Simulation summary

Formula, Space group, Case, Functional, Remark, Result, lab value
TmLa2Si2, P4/mbm, -, r2SCAN+rVV10, -, shear modulus 48 GPa; Young's modulus 117 GPa, -
Ag2BeSnS4, I-42m, -, r2SCAN, -, lattice thermal conductivity in its best direction at 300 K by the Boltzmann equation in r2SCAN 1.30 W/(m K), -
CrBaF5, P212121, -, "r2SCAN, with HSE06's ε∞", -, "largest coupling of a longitudinal thickness vibration 0.1 %; largest longitudinal piezoelectric voltage coefficient 16.6 mV m/N; largest harvesting figure e31,f²/ε 0.1 GPa; largest coupling of a shear thickness vibration 0.4 %", -
InSb3Se6, R3m, -, HSE06+D3, -, calculated least direct gap 0.36 eV; density 6.28 g/cm³; energy above competing phases 17 meV/atom, -
Bi2BaO4, C2/m, -, HSE06+D3, -, calculated band gap 3.67 eV, -
In8Ba8O19(201) slab, Cm, -, r2SCAN, may be polar, surface energy 0.94 J/m2, -
Al2Ba2O5, Pbca, -, Boltzmann equation in r2SCAN, -, "share of the lattice thermal conductivity that is tunnelling between modes at 300 K by the Boltzmann equation in r2SCAN 31.38 %; mean width of the phonons, as a share of their frequency, at 300 K by the Boltzmann equation in r2SCAN 2.38 %", -
211 MAX phase AlTi2C, -, -, r2SCAN, -, resistivity at 300 K 11.1 μΩ cm, "resistivity 22.6 μΩ cm (298 K, electrical conductivity)"
Y5Pb3, P63/mcm, (10-10) surface, r2SCAN, -, surface energy 1.09 J/m2, -
cadmium aluminum oxide, R-3, -, r2SCAN0, -, calculated least direct gap 5.70 eV; density 4.16 g/cm³; energy above competing phases 11 meV/atom, -
GaSrNaF6, P212121, -, r2SCAN, -, formation energy -3.42 eV/atom, -
chalcopyrite lithium indium ditelluride, I-42d, -, r2SCAN+rVV10, -, lattice thermal conductivity in its best direction at 300 K by the Boltzmann equation in r2SCAN 5.25 W/(m K), -
dicesium chromate(102) slab, Pnma, spin-unpolarized, r2SCAN, -, surface energy 0.23 J/m2, -
CoCaF6, R-3, -, r2SCAN+U+rVV10, without scattering by spins, lattice thermal conductivity along a at 300 K by the Boltzmann equation in r2SCAN+U 1.61 W/(m K); lattice thermal conductivity along b at 300 K by the Boltzmann equation in r2SCAN+U 1.61 W/(m K); lattice thermal conductivity along c at 300 K by the Boltzmann equation in r2SCAN+U 2.25 W/(m K); mean lattice thermal conductivity with one isotope of each element at 300 K by the Boltzmann equation in r2SCAN+U 1.82 W/(m K); lattice thermal conductivity in its best direction at 300 K by the Boltzmann equation in r2SCAN+U 2.25 W/(m K), -
Ti4Ni2O, Fd-3m, (111) surface, r2SCAN, -, surface energy 2.31 J/m2, -
GaCd2CuTe4, I-4, temperature: 300, r2SCAN+rVV10, -, lattice thermal conductivity in its best direction at 300 K by the Boltzmann equation in r2SCAN 4.78 W/(m K); mean lattice thermal conductivity with one isotope of each element at 300 K by the Boltzmann equation in r2SCAN 4.68 W/(m K); share of the heat-carrying phonons' scattering that is by four-phonon collisions at 300 K by the Boltzmann equation in r2SCAN 21.0 %; free path beyond which half of the heat is carried at 300 K by the Boltzmann equation in r2SCAN 157.2 nm; lattice thermal conductivity along a at 300 K by the Boltzmann equation in r2SCAN 4.78 W/(m K); lattice thermal conductivity along b at 300 K by the Boltzmann equation in r2SCAN 4.78 W/(m K), -
CdPtEr4(311) slab, F-43m, -, r2SCAN, -, surface energy 1.24 J/m2, -
G-phase Fe16Ta6Si7, Fm-3m, -, r2SCAN, the magnetic order is undecided, largest atomic moment 2.21 μB; magnetisation 0.89 T; size of the spin polarisation at Fermi level 37 %, -
ZnCd2Te3, Cc, -, strained cells' stresses (r2SCAN+rVV10), -, "longitudinal modulus, as AMSET was given it 69 GPa", -
AlReGe, P4/nmm, carriers: holes, "PBEsol, with HSE06's band energies", -, "acoustic phonons' share of the holes' resistance, to the nearest 5% 0.00 %; holes' density-of-states mass on HSE06's bands 0.56 mₑ", -
Pd2Cu5Ga, P4/mmm, (112) surface, r2SCAN, -, surface energy 1.45 J/m2, -
YInP2O8, I-4m2, -, r2SCAN, -, density 4.73 g/cm³; energy above competing phases 28 meV/atom; cohesive energy 5.75 eV/atom, -
WBiSbO6, C2, -, G0W0 with spin-orbit coupling, -, calculated band gap 3.58 eV, -
SnGa4Sb2Te, I-42m, "temperature: 900, carriers: electrons, doping: 19", strained cells' stresses (r2SCAN+rVV10), -, "longitudinal modulus, as AMSET was given it 92 GPa", -